Simulation summary

crystal & case & method & remark & energy relative to adsorbed B [eV] \\
\hline
interstitial B atom beneath the tetragonal WSi$_2$(112) surface with Si termination & 1.2 B atoms/nm², most stable site 2.15 to 4.3 Å deep & rev-vdW-DF2 & this method missed its lab check on pure metals; reference state: metastable, as a structure with a displaced host atom lies lower & -0.31 \\
Ni-terminated δ-Ni$_2$Si(100) with subsurface interstitial B & axes b < a < c, 1.9 B atoms/nm², most stable site up to 2.15 Å deep & r²SCAN+rVV10 on rescaled rev-vdW-DF2 geometries & the same calculation in rev-vdW-DF2 missed its lab check on pure metals & -0.54 \\